Simulation summary

cyclohexene adsorbed on bare Cu(111), coverage 1.14 per nm², intact by r2SCAN+rVV10 => shortest bond from adsorbate C to surface Cu 2.51 angstrom, largest C-C bond length change, adsorbed minus free molecule 0.022 angstrom